Computed values

rev-vdW-DF2 predicts that Ir(Me-amd)(CO)2 adsorbed on Ir(111) precovered with 5.6 NH per nm² (1.61 nm² cell, Me-amd: N,N'-dimethylacetamidinate) (remark: the layer has a lower arrangement that the search missed; the search may have missed a lower arrangement of the layer) has a q$_{Bader}$(ads) of -0.46 e, a work function change upon adsorption, ΔΦ of 0.04 eV and a harmonic ν$_{max}$ of the adsorbate of 3042 cm⁻¹.